First-principles data

| Crystal | Case | Functional | Remark | min E_seg vs. substitutional solute in bulk NiAl (E_seg < 0: segregation favored) [eV] |
|---|---|---|---|---|
| Σ5 (310)[001] symmetric tilt coincidence-site-lattice boundary in CsCl-type NiAl with P occupying the Al site | Γ = 1/0.78 atoms/nm² | DFT (PBEsol) | not checked against measurements | -0.72 |